DFT results

Task: estimate the r2SCAN result for Mg₃Se₂S (space group Immm) (T/K = 300).
Answer: lattice thermal conductivity along the a axis 6.0 W/m-K, lattice thermal conductivity κl in the b direction 5.9 W/m-K and LTC along the c-axis 5.4 W/m-K

Q: What does HSE06 + SOC give for BeCdSn₂As₄ (space group I4̄)?
A: The Sa (undoped, 600 K) is -411 μV K⁻¹, the Sa (undoped, 900 K) is -265 μV K⁻¹, the undoped thermopower at 600 K with ∇T along c is -351 μV K⁻¹ and the undoped thermopower at 900 K with ∇T along c is -141 μV K⁻¹.

Q: What does HSE06 give for InAlTeO₆ (space group P3̄1c)?
A: The optical permittivity ε_opt is 3.62, the optical refractive index is 1.90, the birefringence magnitude is 0.064, the reflectivity below the band gap is 0.097 and the high-frequency polarizability α∞ is 11.1 Å³ per formula unit.

Q: What does r²SCAN+U and HSE06 give for Ca2MnVO7 (space group Cm)?
A: The elastic constant C44 is 46.1 GPa, the elastic constant C55 is 44.4 GPa, the elastic constant C66 is 31.1 GPa, the elastic constant C15 is -5.6 GPa, the elastic constant C25 is 23.5 GPa and the elastic constant C35 is 6.1 GPa.